Computed values

| Crystal | Symmetry | lab value | Functional | Magnetization M [Bohr magnetons per atom] |
|---|---|---|---|---|
| Tl2VSe2F | P21/m | - | DFT (r2SCAN) | 0.3 |
| monoclinic potassium sodium chromium bromide (K₃Na₃CrBr₈) | No. 12 | - | r2SCAN+U+rVV10 | 0.3 |
| triclinic C₁₆H₂₀CoO₁₀ | No. 2 | - | r2SCAN+rVV10 | 0.1 |
| tetragonal La₄Y₁₅Sc intermetallic | No. 123 | - | DFT (r2SCAN) | 0.0 |
| tetragonal Rb₂NaNbOF₅ | No. 107 | - | DFT (r2SCAN) | 0.0 |
| monoclinic Zr₂Ru₄Ga₃ intermetallic | No. 12 | - | DFT (r2SCAN) | 0.0 |
| monoclinic cesium potassium chromium chloride (CsK₂CrCl₈) | No. 10 | - | r2SCAN+U+rVV10 | 0.2 |
| Ba4ZnN | I41/a | - | DFT (r2SCAN) | 0.2 |
| monoclinic protactinium technetium oxide (PaTcO₅) | No. 15 | - | DFT (r2SCAN) | 0.3 |
| cubic cesium protactinium uranium sulfide (Cs₄Pa₃US₁₂) | No. 229 | - | r2SCAN+rVV10 | 0.0 |
| Y4Al3Sn | Pmm2 | - | DFT (r2SCAN) | 0.1 |
| tetragonal Y₅Co₂Al intermetallic | No. 140 | - | DFT (r2SCAN) | 0.0 |
| tetragonal manganese iron chromium oxide (MnFeCrO₄) | No. 91 | MnFeCrO4 (spinel, Fd-3m): saturation moment per atom 0.03 μB | r2SCAN+U | 0.4 |
| orthorhombic mercury uranium chloride (HgUCl₅) | No. 74 | - | r2SCAN+rVV10 | 0.0 |
| monoclinic cesium copper cadmium fluoride (Cs₃CuCd₂F₉) | No. 12 | - | r2SCAN+U | 0.0 |
| Rb2CaEuBi2 | P-4m2 | - | r2SCAN+rVV10 | 0.0 |
| orthorhombic CrGeTe₄ | No. 74 | - | r2SCAN+rVV10 | 0.4 |
| monoclinic calcium aluminum americium oxide (CaAl₃AmO₇) | No. 4 | - | DFT (r2SCAN) | 0.5 |
| orthorhombic FeRu₃ intermetallic | No. 59 | - | DFT (r2SCAN) | 0.0 |
| monoclinic MoP₂O₇ | No. 5 | - | r2SCAN+U | 0.0 |
| CsMnN2 | Cmce | - | DFT (r2SCAN) | 0.0 |
| tetragonal V₅GaAl₂ intermetallic | No. 139 | - | DFT (r2SCAN) | 0.0 |
| MgMn2O4 | I41/a | MgMn2O4 (phase not stated): saturation moment per atom 0.029 μB (4.2 K, approximate) | r2SCAN+U | 0.0 |
| monoclinic vanadium chromium zinc carbide (V₂Cr₄Zn₃C₃) | No. 15 | - | DFT (r2SCAN) | 0.0 |